Zn₂Hg₃CdO₆ (P3m1) | DFT-r2SCAN | heat of formation: -0.81 eV per atom
MoSbF (P6̄m2) | DFT (LDA) | magnetization M: 0.31 μB/atom